crystal, theory, V_th [V], log10 of the gate leakage current density [A/cm²], channel charge per unit area [10¹²/cm²], effective work function [eV], ideal work of adhesion [J m⁻²]
"MoC on 1.8 nm HfO2 and 0.5 nm SiO2, oxygen plane with 2 N", PBE, 0.0877, -1.79, 11.6, 4.28, 4.66